{"compound": "Sr₃AlV₂O₉", "space_group": "P-3m1", "method": "r²SCAN+U", "Drude plasma energy ħΩ_p [eV]": 1.74, "Fermi-surface rms average of v_F [×10⁵ m/s]": 2.53, "interconnect figure of merit ρλ [×10⁻¹⁶ Ω m²]": 43.2, "lowest plasma frequency ω_p [eV]": 1.20, "maximum plasma frequency [eV]": 1.96, "ρλ product along the best axis [×10⁻¹⁶ Ω m²]": 34.3}
{"compound": "TiMoC₂", "space_group": "R-3m", "method": "r2SCAN", "volume [Å3/atom]": 10.2}
{"compound": "In₂TeSe₂", "space_group": "C2/m", "method": "HSE06", "calculated E_gap [eV]": 0.88}
{"compound": "Nb₆NiIr", "space_group": "Pm-3", "method": "r2SCAN", "CIELAB lightness L*": 85, "a*": 0.00, "CIE b*": 0.00, "C* (CIELAB color)": 0.00}
{"compound": "Pd₁₄AgTe", "space_group": "Amm2", "method": "r2SCAN", "mean net atomic charge of Pd from Bader analysis [e]": -0.04, "mean net atomic charge of Ag from Bader analysis [e]": 0.15, "mean net atomic charge of Te from Bader analysis [e]": 0.43}
{"compound": "CaTe₂", "space_group": "I4/mcm", "method": "r²SCAN+rVV10", "ΔH_f [eV atom⁻¹]": -1.24}
{"compound": "TaP₂O₇", "space_group": "Pa-3", "method": "r2SCAN", "ΔH_f [eV atom⁻¹]": -2.47}
{"compound": "Sr6MnIn(BO3)6", "space_group": "P-1", "method": "r²SCAN+U", "magnitude of the In quadrupole coupling constant [MHz]": 73.9, "highest zero-field quadrupole resonance frequency of the In nuclei [MHz]": 11.4}
{"compound": "Ca₈AgIn₂", "space_group": "C2/m", "method": "r2SCAN", "d_NN(Ca–Ag) [Å]": 3.18, "d_NN(Ca–In) [Å]": 3.21}
{"compound": "Cd4MnSeS4", "space_group": "I-4", "method": "r²SCAN+rVV10", "E_hull [meV per atom]": 13, "cohesive energy [eV atom⁻¹]": 3.20, "mass per unit volume [g/cc]": 4.75}
{"compound": "RhGeS3", "space_group": "P21/m", "method": "r²SCAN+rVV10", "n(Rh 4d) per atom summed over filled states": 7.8, "normalized first moment of the occupied Rh 4d projected density of states about E_F [eV]": -2.93, "n(Ge 4s) per atom summed over filled states": 1.5, "normalized first moment of the occupied Ge 4s projected density of states about E_F [eV]": -8.19, "n(Ge 4p) per atom summed over filled states": 2.1, "n(S 3p) per atom summed over filled states": 4.4}
{"compound": "SrTi₃Bi₄", "space_group": "Fmmm", "method": "r²SCAN+rVV10", "N(E_F) with SOC [per eV per atom]": 0.38}